{"compound": "FeSn4", "space_group": "P4/mcc", "method": "optB88-vdW", "remark": "doubtful", "D(E) averaged from about 0.2 eV below to about 0.2 eV above E_F [states/eV per atom]": 0.426}
{"compound": "intermetallic Ni3Cu2Co2", "space_group": "C2/m", "method": "MACE-MPA-0 (machine-learned potential)", "V/N [Å³/atom]": 11}